Simulation summary

| Crystal | Case | Theory | Remark | Mean reaction energy (from zero up to this coverage) [eV] |
|---|---|---|---|---|
| initially bare α-Al2O3(0001), after replacing 5.1 O per nm² by 2 F each | reaction O(surface) + F2(g) → 2 F(surface) + 1/2 O2(g), 1.37 nm² cell | rev-vdW-DF2//r²SCAN+rVV10 | not checked against measurements | -5.43 |